We ran DFT (r2SCAN) on the nickel iron chromium sulfide NiFeCr4S8 (F-43m, cubic) and found that its ε_2^inter(3 eV) is 7.1 and its ε_2^inter(5 eV) is 6.8.
We ran DFT (r2SCAN) on intermetallic YHf3Al8 (R3m, rhombohedral) and found that its ε_2^inter(0.5 eV) is 49, its ε_2^inter(0.75 eV) is 41, its ε_2^inter(1 eV) is 35, its ε_2^inter(1.25 eV) is 32, its ε_2^inter(1.5 eV) is 35 and its ε_2^inter(2 eV) is 34.